| Compound | Symmetry | Case | Functional | Remark | Result |
|---|---|---|---|---|---|
| ZnO(0001) (wurtzite, hydroxylated, 5.6 bridging OH/nm²) | - | surface O atom (bonded to 2 H and Zn; donating 2 H bonds to O; 0.6 Å above the adsorbate-free surface's top heavy atom) beside reacted BCl3 (split into BCl (on O) and 2 × Cl (on Zn)), coverage 0.92 per nm² | r2SCAN on r2SCAN+rVV10 geometries | the slab has an unscreened polarization field; other products may be lower | ground-state Bader charge of O -1.35 e; final-state partial charge on O from Bader analysis, including the charge of the core hole -0.89 e |
| Sr substituting for Hf paired with an O vacancy at the 180° domain wall on (010) in polar orthorhombic (Pca2₁) Hf0.5Zr0.5O2 | - | with the tetragonal pattern kept and the polar layers in register, cations ordered in planes that alternate along c, charge 0, defect at (0, 0, 0) and (0.25, -0.25, 0.25) of the non-polar parent's cell, 3-fold O site, one defect per 53 Å² of wall, wall moving with oxygen staying in its cation tetrahedron | r2SCAN on r2SCAN+rVV10 geometries | not checked against measurements; the defect partly reverses its neighbours; the defect changes its form as the wall passes; a layer can be half reversed, so the wall's places are only nominal; the wall slides freely from some places; a lower form on the path isn't counted; a well on the path isn't counted; an upper bound | overall energy barrier for the domain wall to pass the defect, easier direction 0.660 eV; Ea for domain-wall motion past the defect (overall, hard direction) 1.680 eV |
| the gas-phase dissociative ionization e⁻ + PO2 → PO⁺ + O + 2 e⁻ | - | - | B2GP-PLYP-D3(BJ)//ωB97X-D3(BJ) | not checked against measurements | thermodynamic threshold energy at 0 K 13.49 eV |
| β-Si3N4 | P6_3/m | B_Si-V_N, charge +1, spin 1/2, on the N site with 3 Si at a mean 1.73 Å, about Cs symmetry, nucleus: Si with 3 N at 1.69 to 1.70 Å, with the most spin, mean of 2 alike | DD-PBE0 on HSE06 geometries | this charge is never the stable one; the isotropic part lacks core polarization | ²⁹Si isotropic hf coupling (Axx + Ayy + Azz)/3 -213 MHz; anisotropic ²⁹Si hyperfine constant b (A∥ = a + 2b) -24.5 MHz |